[PBEsol ΔSCF on HSE06 geometries] Si(001) with an overlayer of SiO2, Si atom (bonded to 1 O at 1.67 Å and 3 Si at 2.36 to 2.57 Å; 1.4 Å from the defect's centre; 0.6 Å into the Si from the interface) at an O vacancy (charge 0; 0.5 Å into the amorphous SiO2 from the interface) in a stack (remark: atoms' shifts narrowly missed their lab check; one small model of the interface; the frozen core made Si's shifts 12% too large in test molecules): binding-energy shift of the Si 2p photoemission line from its mean position in the defect-free Si interior = 1.20 eV, initial-state term of the Si 2p XPS chemical shift, measured from the mean peak position within the Si layer of the defect-free model = 0.84 eV, final-state shift ΔEFS(Si 2p) from the mean line inside defect-free Si = 0.36 eV
[PBEsol ΔSCF on r2SCAN geometries] c-silicon, interstitial boron atom (B_i), charge -1, atom: Si with 4 Si at 2.30 to 2.33 Å, bonded to the defect's own Si (remark: such values missed their lab check; one k-point can split like atoms by about 0.3 eV; the frozen core may make Si's shifts 10 to 20% too large): Si 2p binding energy shift with respect to the pristine bulk = -0.69 eV
[PBEsol ΔSCF on HSE06 geometries] HfO2/SiO2 (IL)/Si(001), Si atom (bonded to 1 O at 1.70 Å and 2 Si at 2.42 to 2.43 Å; 0.0 Å from the defect's centre; 0.1 Å into the Si from the Si/SiO2 interface at the channel's lower face) at a Si dangling bond (backed by two Si and one O) (charge -1; 0.1 Å into the Si from the Si/SiO2 interface at the channel's lower face) in a stack (remark: atoms' shifts narrowly missed their lab check; one small model of the interface; the frozen core made Si's shifts 12% too large in test molecules): binding-energy shift of the Si 2p photoemission line from its mean position in the defect-free Si interior = -0.42 eV, initial-state term of the Si 2p XPS chemical shift, measured from the mean peak position within the Si layer of the defect-free model = -0.71 eV, final-state shift ΔEFS(Si 2p) from the mean line inside defect-free Si = 0.29 eV
[HSE06 ΔSCF] atomistic model 4 of SiO2 on the basal planes of 4H-SiC, Si atom (bonded to 4 O at 1.62 to 1.65 Å; 1.8 Å into the amorphous SiO2 from the interface at the Si face (0001) of 4H-SiC) in a stack (remark: atoms' shifts narrowly missed their lab check; one small model of the interface; the frozen core made Si's shifts 12% too large in test molecules; includes this model's interface dipole): Si 2p BE shift (reference: mean peak position inside the 4H-SiC) = 2.41 eV